otherwise hydrogen-terminated Si(001) 2x1 surface, reaction H* + Cl* → HCl(g) (recombinative desorption) at the two atoms of one dimer (Si-H and Ge-Cl), slab model with a 2.36 nm² lateral cell by RPBE//r2SCAN+rVV10 (remark: r2SCAN+rVV10 missed its lab check on barriers; no saddle was found) → Ea 1.91 eV
dried amorphous SiO₂ with 1.4 × 10¹⁴ free OH/cm² and strained, exposed surface Si, reaction PH2(tBu) → PH2* + tBu* (opening one of the surface's Si-O bonds; PH2(tBu) = (tert-butyl)phosphine), 1.45 nm² of surface per supercell by HSE06-D3(BJ)//r2SCAN+rVV10 (remark: r2SCAN+rVV10 missed its lab check on barriers; one patch of a glass that a learned potential made; the slab has a lower form) → activation energy Ea referenced to the adsorbed state 1.90 eV, energy of the transition state with respect to the separated reactants 0.52 eV
H-covered Si(001)-2×1, strained by −3.0% in its plane, reaction H* + H* → H2(g) (recombinative desorption; both atoms leave one Si atom) with both atoms from the first of two neighbouring top atoms that aren't dimerised (SiH-H and SiH-H), slab model with a 2.22 nm² lateral cell by ωB97M-V//r2SCAN+rVV10 (remark: r2SCAN+rVV10 missed its lab check on barriers) → Ea 2.09 eV, activation energy of the reverse reaction starting from the adsorbed products 0.36 eV, overall reaction barrier, maximum energy rise from any state to a subsequent state, including product desorption 2.09 eV
OH/NH-terminated β-Si₃N₄(0001) (6.0 OH/nm², 6.0 NH/nm²), etch step (*N)2(*NH)Si(OH) + H2O(g) → (*N)2Si(OH)2···*NH2 (H2O adding across the Si-N back bond (to *NH), with a neighbouring group of the surface as the proton's relay), simulation box with 1.50 nm² in-plane area by HSE06-D3(BJ)//r2SCAN+rVV10 with a CCSD(T) cluster correction (remark: r2SCAN+rVV10 missed its lab check on barriers; the surface is metastable, as it has a lower form) → forward barrier from the adsorbed state 1.99 eV, energy of the transition state with respect to the infinitely separated reactants 1.44 eV, Ea (reverse) 0.40 eV
OH-terminated amorphous HfO₂ (6.7 OH/nm²), reaction O-H* + Ti(OiPr)4 → O-Ti(OiPr)3* + iPrOH (first ligand exchange), slab model with a 1.19 nm² lateral cell by ωB97M-V//r2SCAN+rVV10 (remark: r2SCAN+rVV10 missed its lab check on barriers; crowded by its periodic images; one patch of a glass that a learned potential made) → Ea (relative to the adsorbed state) 0.65 eV, ETS − E(separated reactants) -2.10 eV, activation energy of the reverse reaction starting from the adsorbed products 0.29 eV
TiN(111), with a full layer of O in the places of the next N, and H on one O in three, reaction OH* + BuSH → SBu* + H2O (BuSH = butanethiol), 0.93 nm² cell by RPBE//r2SCAN+rVV10 (remark: r2SCAN+rVV10 missed its lab check on barriers) → activation energy Ea referenced to the adsorbed state 2.94 eV, energy of the transition state with respect to the separated reactants 3.06 eV
a-Al₂O₃ with a surface OH coverage of 7.2 per nm², reaction C4H11O3Si* + H* → C4H10 + H2O3Si* at a full inhibitor layer of butyltrihydroxysilane (bound by Si(nBu)(OH)3 + OH* → SiC4H11O3* + H2O; 3.6 per nm²), 1.11 nm² of surface per supercell by ωB97M-V//r2SCAN+rVV10 (remark: r2SCAN+rVV10 missed its lab check on layers' densities and losses; a higher saddle may lie on the way; one patch of a glass that a learned potential made; the slab has a lower form) → Ea 2.11 eV
bare InN(10-10), reaction Sc (adatom) + In (top layer) → Sc (top layer) + In (adatom) (an adatom's exchange into the top layer), slab model with a 1.61 nm² lateral cell by RPBE//r2SCAN+rVV10 (remark: not checked against measurements) → Ea 0.26 eV, energy barrier of the reverse step 1.98 eV
otherwise H-terminated 4H-SiC(0001) with bilayer steps, reaction H2O(g) → OH* + H* (dissociative adsorption; OH goes to the Si atom and H to the C atom) at an atom of a step's edge and the lower terrace's nearest (bare C and bare Si), slab model with a 2.62 nm² lateral cell by r2SCAN+rVV10 (remark: this method missed its lab check on barriers; no saddle was found) → E_act, measured from the start of the reaction coordinate 0.00 eV
bare GaN(10-10), reaction N2H4(g) → N2H3* + H* (dissociative adsorption; N2H3 goes to the Ga atom and H to the N atom) at two bonded surface atoms (bare Ga and bare N), slab model with a 1.32 nm² lateral cell by RPBE//r2SCAN+rVV10 (remark: r2SCAN+rVV10 missed its lab check on barriers) → Ea (relative to the adsorbed state) 0.62 eV, ETS − E(separated reactants) -0.61 eV, energy barrier of the reverse step 1.56 eV
Si₃₂P₄O₇₄ model of phosphosilicate glass with one phosphorus atom per eight silicon atoms, reaction P-O + NH3 → P-NH2 + H-O of one molecule with one P-O bond, for one 1.58 Å P–O bond chosen for its low-energy transition state, attacked P coordinated by 4 O, leaving O by 2 P, P–O–P angle 132° by PBE0-D3(BJ) on r2SCAN+rVV10 geometries (remark: barely checked against measurements; the glass is a bond-switching model; other bonds change too; probably about 0.2 eV too low, to judge by coupled cluster on molecules; includes the molecule's move from another atom, where it may react more easily) → reaction barrier measured from the molecule's most stable state beside the bond 2.11 eV
clean silicon (001) surface with a 2×1 reconstruction, reaction 2 As (top layer) → As2(g) + a dimer vacancy (desorption of a group V dimer) at the two atoms of one dimer (bare As and bare As), slab model with a 2.36 nm² lateral cell by HSE06-D3(BJ)//r2SCAN+rVV10 (remark: not checked against measurements; its electronic state is in doubt; no saddle was found) → Ea 5.95 eV
bare Mo(110) surface, reaction Ru(chd)(CO)3 → Ru(chd)(CO)2* + CO* (Ru(chd)(CO)3 = tricarbonyl(1,3-cyclohexadiene)ruthenium), 1.12 nm² of surface per supercell by optB88-vdW//r2SCAN+rVV10 (remark: r2SCAN+rVV10 missed its lab check on barriers) → activation energy Ea referenced to the adsorbed state 0.36 eV, energy of the transition state with respect to the separated reactants -4.48 eV
bare W(110) surface, reaction 2 SiC4H11O3* → SiC4H10O3* + C4H10 + SiH2O3* at a full inhibitor layer of butyltrihydroxysilane (bound by Si(nBu)(OH)3 → SiC4H11O3* + ½ H2; 5.4 per nm²), 1.48 nm² of surface per supercell by RPBE//r2SCAN+rVV10 (remark: r2SCAN+rVV10 missed its lab check on layers' densities and losses; other bonds change too) → Ea 2.06 eV
otherwise H-covered Ge(001)-2×1, reaction Br* + H* → HBr(g) (recombinative desorption) at the two atoms of one dimer (Ge-Br and Ge-H), 2.56 nm² cell by r2SCAN+rVV10 (remark: this method missed its lab check on barriers; the saddle may be that of another motion) → Ea 1.98 eV, activation energy of the reverse reaction starting from the adsorbed products 0.02 eV, overall reaction barrier, maximum energy rise from any state to a subsequent state, including product desorption 2.30 eV
wurtzite CoO(0001) with 5.7 bridging OH per nm² (a model of cobalt's native oxide), reaction H2 → H* + H*, 1.40 nm² cell by HSE06-D3(BJ)//r2SCAN+rVV10 (remark: r2SCAN+rVV10 missed its lab check on barriers) → activation energy Ea referenced to the adsorbed state 0.43 eV, energy of the transition state with respect to the separated reactants 0.31 eV
OH-terminated amorphous InGaZnO₄ (6.9 OH/nm²), reaction O-H* + O-SiCl3* → (O)2SiCl2* + HCl (later ligand exchange; following O-H* + SiCl4 → O-SiCl3* + HCl; the grafted Si is bonded to one O of the surface), slab model with a 1.16 nm² lateral cell by rev-vdW-DF2//r2SCAN+rVV10 (remark: r2SCAN+rVV10 missed its lab check on barriers; may be largely strain; one patch of a glass that a learned potential made) → Ea 0.55 eV, activation energy of the reverse reaction starting from the adsorbed products 0.79 eV
a-Ta₂O₅ with a surface OH coverage of 4.7 per nm², reaction BuSH → SBu* + H* (by S-H scission; BuSH = butanethiol), 1.27 nm² of surface per supercell by ωB97M-V//r2SCAN+rVV10 (remark: r2SCAN+rVV10 missed its lab check on barriers; one patch of a glass that a learned potential made; the slab has a lower form) → activation energy Ea referenced to the adsorbed state 0.96 eV, energy of the transition state with respect to the separated reactants -0.36 eV
clean Si(001)-2×1 terminated by a monolayer of Sb, reaction In (adatom) + Sb (top layer) → In (top layer) + Sb (adatom) (an adatom's exchange into the top layer), slab model with a 2.36 nm² lateral cell by rev-vdW-DF2//r2SCAN+rVV10 (remark: not checked against measurements; its electronic state is in doubt) → Ea 1.29 eV, reverse activation barrier with an intermediate as starting state 0.37 eV
tetragonal SrTiO₃(001) (clean, TiO₂-terminated), etch step CF3I(g) → CF3 (on 1 O and 1 Ti) + I (on 1 Ti) (CF3I breaking its C-I bond), periodic surface cell, 1.21 nm² in area by ωB97M-V//r2SCAN+rVV10 (remark: not checked against measurements) → activation energy Ea, referenced to the adsorbed state 2.42 eV, ETS − E_separated reactants 1.84 eV, Eb,rev 4.51 eV, overall barrier (largest rise from any state to a later one) 2.42 eV
Ti(0001) whose terrace holds 3.4 Br atoms per nm², etch step *TiBr + *Br → TiBr2(g) (the Ti is an adatom, and takes Br from the terrace), periodic surface cell, 1.19 nm² in area by rev-vdW-DF2//r2SCAN+rVV10 (remark: not checked against measurements; a higher saddle may lie on the way; its electronic state is in doubt; r2SCAN+rVV10's magnetism here may be an artefact) → Ea 0.07 eV, Ea,rev (from the adsorbed products) 0.04 eV
clean Si₀.₇₅Ge₀.₂₅(001)-(2×1), coherently strained to the Si lattice constant (−1.0%), reaction Al (adatom) + Si (top layer) → Al (top layer) + Si (adatom) (an adatom's exchange into the top layer), slab model with a 2.36 nm² lateral cell by rev-vdW-DF2//r2SCAN+rVV10 (remark: not checked against measurements; one random arrangement of the alloy) → Ea 1.24 eV, energy barrier of the reverse step 0.94 eV